Simulation summary

1. a shorted capacitor of polar (Pca21) Hf0.5Zr0.5O2 (001) between O-ended RuO2(100) electrodes, 8 cation planes thick, ordered alloy, rutile RuO2 strained to fit the film, abrupt single-domain model, polarization counted from cubic fluorite, with 1/2 O added and 1/2 H added for each outermost cation at its top interface, polarized toward the top interface: RPBE on r2SCAN+rVV10 geometries (remark: not checked against measurements; sensitive to spin) out-of-plane electric field E_film (negative if opposed to the polarization P) 0.9 MV/cm
2. a shorted capacitor of tetragonal (P4mm) PbZr0.5Ti0.5O3 (001) between VN(001) electrodes, 17 cation planes thick, ending in PbO, ordered alloy, rock-salt VN strained to fit the film, abrupt single-domain model: LDA on r2SCAN+rVV10 geometries (remark: not checked against measurements; carriers spilled into the film in r2SCAN+rVV10, so barriers and fields reflect a pinned band edge, not the interface) out-of-plane electric field E_film (negative if opposed to the polarization P) 1.5 MV/cm
3. MFM capacitor at V = 0 (film: Pca21 ZrO2 (001), both electrodes: Mo (110)), 8 cation planes thick, bcc Mo strained to fit the film, abrupt single-domain model, polarization counted from cubic fluorite, with 1/2 O removed and 1/2 N added for each outermost cation at its top interface, polarized away from the top interface: PBEsol on r2SCAN+rVV10 geometries (remark: not checked against measurements) out-of-plane electric field E_film (negative if opposed to the polarization P) 0.5 MV/cm
4. a shorted capacitor of polar (Pca21) Hf0.5Zr0.5O2 (111) between Ru(0001) electrodes, 6 cation planes thick, ordered alloy, hcp Ru strained to fit the film, abrupt single-domain model, polarization counted from cubic fluorite, with Sn in place of all the outermost cations at its top interface, polarized away from the top interface: r2SCAN+rVV10 (remark: not checked against measurements; the film became distorted at an interface) out-of-plane electric field E_film (negative if opposed to the polarization P) -2.5 MV/cm
5. a shorted capacitor of wurtzite Al0.67Sc0.33N (0001) between Ru(0001) electrodes, 8 cation planes thick, ordered alloy with zigzag chains of the rarer cation, hcp Ru strained to fit the film, abrupt single-domain model, with 1 N added for each outermost cation at its top interface, polarized toward the top interface: LDA on r2SCAN+rVV10 geometries (remark: not checked against measurements) out-of-plane electric field E_film (negative if opposed to the polarization P) 2.4 MV/cm
6. wurtzite AlN(0001) capacitor with Ru(0001) electrodes under short-circuit boundary conditions, 8 cation planes thick, hcp Ru strained to fit the film, abrupt single-domain model, with 2/3 N added for each outermost cation at its top interface, polarized toward the top interface: LDA on r2SCAN+rVV10 geometries (remark: not checked against measurements) out-of-plane electric field E_film (negative if opposed to the polarization P) -0.3 MV/cm
7. shorted capacitor of polar (Pca21) Hf0.5Zr0.5O2 (001) on Ti-ended TiN(111) and under Nb-ended NbN(111), 8 cation planes thick, ordered alloy, rock-salt TiN and rock-salt NbN strained to fit the film, abrupt single-domain model, polarization counted from cubic fluorite, polarized toward the top interface: TASK on r2SCAN+rVV10 geometries (remark: not checked against measurements; an electrode reconstructed) out-of-plane electric field E_film (negative if opposed to the polarization P) -4.0 MV/cm
8. WZ Zn0.67Mg0.33O(0001) between Zr-terminated ZrB2(0001) plates with no voltage across them, 8 cation monolayers, ordered supercell with zigzag chains of the less abundant cation, AlB2-type ZrB2 strained to match the film in-plane, single-domain: RPBE on r2SCAN+rVV10 geometries (remark: not checked against measurements; an interface reacted; sensitive to the k-mesh; carriers spilled into the film in r2SCAN+rVV10, so barriers and fields reflect a pinned band edge, not the interface) out-of-plane electric field E_film (negative if opposed to the polarization P) 4.7 MV/cm
9. shorted metal-ferroelectric-metal structure of Pca2_1 Hf0.5Zr0.5O2(001) with Ti-terminated TiN(111) as top and bottom electrodes, 8 cation planes (ordered alloy), rock-salt TiN under strain to fit the film, abrupt single-domain interfaces, polarization taken relative to cubic fluorite, W for the metal of the electrode's first plane at the top interface, polarized toward the top interface: LDA on r2SCAN+rVV10 geometries (remark: not checked against measurements) out-of-plane electric field E_film (negative if opposed to the polarization P) 3.3 MV/cm
10. ferroelectric orthorhombic (Pca2_1) Hf0.5Zr0.5O2(111) sandwiched between short-circuited Rh(111) electrodes, 6 cation planes thick, ordered alloy, fcc Rh strained to fit the film, abrupt single-domain model, polarization counted from cubic fluorite, with 1/2 O removed and 1/2 N added for each outermost cation at its top interface, polarized away from the top interface: LDA on r2SCAN+rVV10 geometries (remark: not checked against measurements) out-of-plane electric field E_film (negative if opposed to the polarization P) 1.9 MV/cm
11. a shorted capacitor of tetragonal (P4mm) BaTiO3 (001) between Pt(001) electrodes, 17 cation planes thick, ending in TiO2, fcc Pt strained to fit the film, abrupt single-domain model, with Hf in place of all the outermost cations at its top interface, polarized toward the top interface, reached by spontaneous reversal from the opposite polarity: PBEsol on r2SCAN+rVV10 geometries (remark: not checked against measurements; a band edge may be pinned at the Fermi level) out-of-plane electric field E_film (negative if opposed to the polarization P) 0.3 MV/cm
12. a shorted capacitor of tetragonal (P4mm) KNbO3 (001) between Rh(001) electrodes, 16 cation planes thick, ending in NbO2 below and KO above, fcc Rh strained to fit the film, abrupt single-domain model, polarized toward the top interface, reached by spontaneous reversal from the opposite polarity: r2SCAN+rVV10 (remark: not checked against measurements; a band edge is near the Fermi level in r2SCAN+rVV10, so carriers may spill into the film) out-of-plane electric field E_film (negative if opposed to the polarization P) -0.3 MV/cm
13. ferroelectric orthorhombic (Pca2_1) ZrO2(111) sandwiched between short-circuited Pd(111) electrodes, monodomain ferroelectric 6 cation layers thick, fcc Pd strained to be commensurate with it, sharp interfaces, zero of polarization at cubic fluorite: RPBE on r2SCAN+rVV10 geometries (remark: not checked against measurements) out-of-plane electric field E_film (negative if opposed to the polarization P) -1.0 MV/cm
14. shorted metal-ferroelectric-metal structure of Pca2_1 ZrO2(001) with C-terminated TaC(111) as top and bottom electrodes, d = 8 cation planes, B1-phase TaC strained to be commensurate with the film, one domain, abrupt junctions, P referred to the cubic fluorite parent phase: RPBE on r2SCAN+rVV10 geometries (remark: not checked against measurements; an electrode reconstructed) out-of-plane electric field E_film (negative if opposed to the polarization P) 2.1 MV/cm
15. short-circuited TiN(001)/PbZr0.5Ti0.5O3(001)/TiN(001) heterostructure with PbZr0.5Ti0.5O3 in the tetragonal P4mm phase, 16 cation planes thick, ending in (Zr,Ti)O2 below and PbO above, ordered alloy, rock-salt TiN strained to fit the film, abrupt single-domain model, polarized away from the top interface: LDA on r2SCAN+rVV10 geometries (remark: not checked against measurements; the electrode is strained by up to 5.5%; sensitive to spin; carriers spilled into the film in r2SCAN+rVV10, so barriers and fields reflect a pinned band edge, not the interface) out-of-plane electric field E_film (negative if opposed to the polarization P) -1.1 MV/cm
16. wurtzite Al0.67Sc0.33N(0001) film sandwiched between two Mo(110) electrodes under short-circuit boundary conditions, 8 cation planes thick, ordered alloy with zigzag chains of the rarer cation, bcc Mo strained to fit the film, abrupt single-domain model, with 1/3 N removed for each outermost cation at its top interface, polarized toward the top interface: TASK on r2SCAN+rVV10 geometries (remark: not checked against measurements) out-of-plane electric field E_film (negative if opposed to the polarization P) -0.4 MV/cm